Calculated properties

crystal, symmetry, system, method, remark, surface energy [J/m²]
N5 Sc3 Y2 (010), "Immm, orthorhombic", 4.7 Å film, PET-OMat-S (machine-learned potential), -, 0.94
LaRhGe3, I4mm, "(100) surface, 6.6 Å film", PET-OMat-S (machine-learned potential), -, 0.90
Au1 Ga1 (001), "Pnma, orthorhombic", 12.9 Å film, DFT (PBEsol), doubtful: it includes the strain energy of another functional's geometry, 1.05
Cu2 Pd1 Pt1 (010), "C2/m, monoclinic", 8.2 Å film, EAM (force field), -, 2.17